Crystal	Symmetry	System	Functional	Remark	Surface energy γ [J/m²]	measured
rutile-type SiO₂	-	(110) surface, thickness t = 8.9 Å	r²SCAN	-	1.55	SiO2 (amorphous): mean surface energy = 0.26 J/m² (296 K, total surface energy (enthalpy), heat of solution)
InGaN2	P3m1	(11-20) surface, 10.1 Å film	PBEsol	-	1.36	-
chalcopyrite MgSnAs₂	-	(110) surface, thickness t = 4.3 Å	PET-OMat-S+D3(BJ) (machine-learned potential)	-	0.66	-
B1 AlN	-	(001) surface, thickness t = 12.2 Å	r²SCAN	doubtful: it includes the strain energy of another functional's geometry	1.60	-
rock-salt ZrN	Fm-3m	(110) surface, 9.7 Å film	PBE	doubtful: it includes the strain energy of another functional's geometry	2.58	-
alpha-Ga₂O₃	#167	(0001) surface, thickness t = 9.0 Å	r²SCAN+rVV10	doubtful: it includes the strain energy of another functional's geometry	1.50	-
BiCuSeO	#129	(100) surface, thickness t = 7.9 Å	PET-OMAD-S (machine-learned potential)	-	0.53	-
Pt2Mo-type VNi2	Immm	(001) surface, 7.5 Å film	WC	-	3.40	-
YAlO₃	#167	(112̄0) surface, thickness t = 10.6 Å	WC	doubtful: it includes the strain energy of another functional's geometry	1.60	-
4H-ZnS	-	(112̄0) surface, thickness t = 5.7 Å	PBEsol	-	0.55	-
Ca₃GaAl₂Sb	#44	(100) surface, thickness t = 6.5 Å	LDA	doubtful: it includes the strain energy of another functional's geometry	0.86	-
orthorhombic AgInS₂	-	(010) surface, thickness t = 12.3 Å	LDA	doubtful: it includes the strain energy of another functional's geometry	0.47	-
MnHgSeTe	P3m1	(11-20) surface, 8.8 Å film	PBEsol	not the ground state	0.25	-
ZrSiTe	P4/nmm	(100) surface, 7.4 Å film	PBEsol	-	1.58	-
CdMn₃Te₄	#164	(101̄0) surface, thickness t = 11.0 Å	PET-OMat-S (machine-learned potential)	not the ground state	0.29	-
antifluorite K₂O	-	(110) surface, thickness t = 6.7 Å	PBEsol	-	0.37	-
InBP2	R3m	(11-20) surface, 3.6 Å film	PBEsol	-	0.26	-
ScGaAlN₃	#156	(112̄0) surface, thickness t = 9.2 Å	PET-OMat-S (machine-learned potential)	-	2.02	-
GeSiO4	C2221	(110) surface, 5.0 Å film	PBEsol	-	0.59	-
Hf₃TiC₄	#123	(110) surface, thickness t = 4.5 Å	PBEsol	-	2.01	-
m-ZrO₂	-	(010) surface, thickness t = 10.4 Å	MACE-MPA-0+D3(BJ) (machine-learned potential)	-	2.56	ZrO2 (monoclinic, P21/c): mean surface energy = 1.9 J/m² (surface enthalpy, derived from experimental data)
Ti₃NbN₄	#123	(110) surface, thickness t = 4.3 Å	PBE	-	1.22	-
rock-salt CaTe	-	(110) surface, thickness t = 20.0 Å	PET-MAD-S 1.6 (machine-learned potential)	-	0.70	-
ZnAl₂	#71	(001) surface, thickness t = 8.5 Å	PBE+D3	doubtful: it includes the strain energy of another functional's geometry	1.26	-
GeSc₂Se₂Te₂	#44	(010) surface, thickness t = 5.7 Å	PBE	doubtful: it includes the strain energy of another functional's geometry	0.14	-
Zn₂HfSnO₆	#14	(010) surface, thickness t = 10.7 Å	LDA	doubtful: it includes the strain energy of another functional's geometry	1.62	-
Zr₂GaBi	#38	(010) surface, thickness t = 3.9 Å	PET-OMAD-S (machine-learned potential)	-	1.46	-
MgZnPI	#156	(112̄0) surface, thickness t = 8.5 Å	MACE-MPA-0+D3(BJ) (machine-learned potential)	-	0.43	-
α-LiSiNO	-	(100) surface, thickness t = 5.2 Å	CHGNet 0.3.0 (machine-learned potential)	-	1.13	-
FeCo	#187	(112̄0) surface, thickness t = 7.3 Å	SevenNet-l3i5 (machine-learned potential)	-	3.02	-
TiPdGe	#189	(101̄0) surface, thickness t = 13.2 Å	CHGNet 0.3.0 (machine-learned potential)	-	0.86	-
Ta₂W₂CN₃	#44	(100) surface, thickness t = 7.3 Å	r²SCAN	-	3.12	-